Calculated properties

| Formula | Space group | Functional | Density of states within about 0.2 eV of the Fermi level [states/eV per atom] | Mean Fermi velocity [10⁵ m/s] | Spin polarisation near the Fermi level [%] | Largest spin moment on one atom [μB] |
|---|---|---|---|---|---|---|
| TmPd₂Sn | Fm-3m, #225 | PBEsol | 2.602 | 1.390 | -82.83 | 1.444 |
| TbGa2 | P6/mmm | optPBE-vdW | 2.118 | 1.331 | -78.77 | 5.712 |